Simulation summary

Formula	Symmetry	Method	Formation energy from the elements [eV per atom]
Na2AgAuSe2	P-6m2, #187	DFT (PBEsol)	-0.54